First-principles data

Q: What does r2SCAN+rVV10 give for the reaction Ru(tmm)(CO)3 → Ru(tmm)(CO)3* (between the inhibitors; Ru(tmm)(CO)3 = tricarbonyl(trimethylenemethane)ruthenium) at a full inhibitor layer of ethanol (bound by EtOH → C2H5O* + ½ H2; 6.7 per nm²), less one molecule per cell, on bare (110) face of tungsten (1.48 nm² periodic slab model) (remark: not checked against measurements; the inhibitors move aside, over an unknown barrier; the reference layer relaxed to a lower form)?
A: The adsorbed-product state energy with respect to the isolated reactants is -2.22 eV.

Q: What does r2SCAN give for an O atom (of a hydroxyl; neighbours Ga at 1.95 Å (which has 5 O), In at 2.09 Å (6 O), In at 2.49 Å (6 O); H at 0.971 Å; 0.97 Å from the defect) at interstitial H (charge +1; as a hydroxyl; nearest metals Ga at 2.5 Å, Ga at 2.6 Å, In at 2.7 Å, In at 3.0 Å and In at 3.0 Å) in amorphous In-Ga oxide (In:Ga = 1:1) (remark: such values missed their lab check; a learned potential made the glass)?
A: The C_Q(¹⁷O) is -6.72 MHz and the quadrupole asymmetry parameter η is 0.64.

Task: estimate the PBEsol ΔSCF on r2SCAN+rVV10 geometries result for a C atom (in C3H7Cl3MoO; bonded to H, O and 2 C) of the adsorbed product of the step O-MoCl4* + iPrOH → O-MoCl3(OiPr)* + HCl (earlier: MoCl5 binds at O-H and loses Cl as HCl) on α-cristobalite SiO2(101) slab with single (Q3) silanols at a coverage of 4.9 nm⁻² (areal coverage of 0.61 per square nanometer) (remark: its lab check passed, but had no case like this; the product may have lower forms).
Answer: C 1s binding energy (referenced to the vacuum level of the adsorbate-free surface, calibrated to one measured line) 292.37 eV

Task: estimate the optB88-vdW//rev-vdW-DF2 result for SiF adsorbed on IrSi(011) with Si termination (axes b < a < c) (periodic surface cell of 1.57 square nanometres) (remark: not checked against measurements).
Answer: ΔE_f per adsorbate at θ = 10.2 nm⁻² (ref. HF(g), SiH4(g), H2(g)) -1.66 eV

Task: estimate the rev-vdW-DF2//r2SCAN+rVV10 result for the reaction [C6H5S]* + MoCl5 → Cl* + [C6H5S]MoCl4 at a full inhibitor layer of benzenethiol (bound by PhSH + NH2* → C6H5S* + NH3; 3.4 per nm²) on amorphous Si3N4 with 4.3 NH2 and 4.3 NH per 100 Å² of surface (1.16 nm² periodic slab model) (remark: not checked against measurements; from a constrained structure, not a true saddle; its edge-sharing tetrahedra may be unusually reactive; one patch of a glass that a learned potential made; the slab has a lower form).
Answer: saddle-point energy relative to the isolated reactants 0.78 eV and ΔE‡ (from the adsorbed state) 1.32 eV

Q: What does rev-vdW-DF2 give for the reaction MoOCl4* → MoCl4* + O* on Si-terminated tetragonal MoSi2(112) (remark: this method puts whole depositions too far uphill; the surface itself rearranges)?
A: The energy of reaction with all species adsorbed separately is -0.35 eV.

Task: estimate the HSE06 result for H interstitial near the amorphous HfO2/amorphous SiO2 interface (amorphous SiO2 layer, 0.8 Å away from interface 1, bonded to 1 oxygen when the charge is +1 and to 1 hafnium when it is -1) (remark: one site in one model; a metastable level; the H stays a proton, with its electrons on the stack's own atoms; not converged with the cell's size; this method missed its lab check; includes rebonding).
Answer: vertical transition level relative to the a-HfO2 valence band maximum, q = 0 → +1 3.11 eV, relaxation energy after the vertical transition from charge 0 to +1 1.80 eV and mass-weighted displacement ΔQ between charge states +1 and 0 11.5 amu^½ Å

Q: What does r2SCAN give for an O atom (bonded to 2 In and 2 Zn; 2.86 Å from the defect) at an O vacancy holding one H (charge +1; as H on metal; the missing O was bonded to 2 In and 2 Zn; nearest metals In at 2.1 Å, Zn at 2.2 Å, Zn at 2.6 Å, In at 2.6 Å and Zn at 3.3 Å) in a-InZnO (In:Zn = 2:1) (remark: not checked against measurements; a learned potential made the glass; without the cell's charged background, about 0.2 eV higher per unit of positive charge; with the core hole its sign may differ)?
A: The O 1s binding energy shift in the initial-state approximation, relative to the O mean in the pristine film is 0.13 eV and the initial-state contribution to the O 1s binding energy shift, referenced to the same atom with no defect present is 0.00 eV.

Task: estimate the TASK on r2SCAN geometries result for heavily doped β-Ga2O3 (C2/m) in which Ta occupies 1.67% of the Ga positions (N_Ta = 6.3×10²⁰ cm⁻³) (periodic supercell, dopant charge state q = 0, site next to 6 O, undoped r2SCAN cell parameters, SOC not included) (remark: not checked against measurements).
Answer: calculated mean energy of the majority-spin Ta d level in the gap (above the valence band edge) 3.60 eV, calculated bottom of the majority-spin Ta d level in the gap (above the valence band edge) 3.59 eV, calculated top of the majority-spin Ta d level in the gap (above the valence band edge) 3.60 eV, filling of the majority-spin Ta d level in the gap 100 % and share on Ta of the majority-spin Ta d level in the gap 78 %

Q: What does r2SCAN on r2SCAN+rVV10 geometries give for a surface Si atom (bonded to 2 Ge, and to 2 F of the adsorbate; level with the adsorbate-free surface's top heavy atom) beside reacted F2 (split into 2 × F (on Si)) on Si0.5Ge0.5(100)-(2×1) slab whose dimer atoms each carry one H (areal coverage of 0.82 per square nanometer) (remark: one random arrangement of the alloy; other products may be lower)?
A: The net Bader charge of the silicon atom in the ground state is 1.81 e and the Si Bader charge (core-hole state, incl. hole charge) is 1.37 e.

Q: What does PBE0-D3(BJ)//ωB97X-D3(BJ) give for the gas-phase dissociative ionization e⁻ + Si(vinyl)Cl2 → Si(vinyl)Cl⁺ + Cl + 2 e⁻ (remark: not checked against measurements)?
A: The minimum energy thermochemically required for the reaction at 0 K is 11.75 eV.

Task: estimate the CCSD(T)//ωB97X-D3(BJ) result for gaseous CF3CF=CH2 (name: 2,3,3,3-tetrafluoropropene) (remark: the ion is at best metastable).
Answer: adiabatic electron affinity (AEA) -0.49 eV

Q: What does ωB97M-V//ωB97X-D3(BJ) give for the gas-phase reaction Si(CH3)2(N(CH3)2)2 + SiH(OSiH3)3 → Si(CH3)2(N(CH3)2)(Si(OSiH3)3) + HN(CH3)2 (second reactant: a molecular model of a hydride; surface modeled: silica) (remark: not checked against measurements)?
A: The enthalpic barrier at 298 K from infinitely separated reactants along the singlet reaction path is 184.1 kJ/mol.

Task: estimate the B3LYP-D4/C-PCM result for the first intermediate in the aqueous cleavage of the Si-Ge bond of SiH(OH)2-GeH3 (a cluster model of SiGe) by F⁻ (3 further explicit waters, etchant at 1 mol/L, associative path; at this point: adduct).
Answer: silicon–germanium separation along the bond to the leaving group 2.406 angstrom, internuclear separation R(Si–F) of the new bond 1.789 angstrom and new bond–leaving group bond angle 86 deg

Q: What does PBE0-D3(BJ)//ωB97X-D3(BJ) give for the gas-phase ion-pair formation e⁻ + AlMe(acac) → Al(acac)⁺ + CH3⁻ + e⁻ (acac: acetylacetonato) (remark: not checked against measurements)?
A: The minimum energy thermochemically required for the reaction at 0 K is 8.74 eV.

Q: What does RPBE//rev-vdW-DF2 give for a (112)-oriented NbAl3 surface (space group I4/mmm) (axes: 3.8 × 3.8 × 8.6 Å) (remark: not checked against measurements)?
A: The E_surf is 1.54 J/m².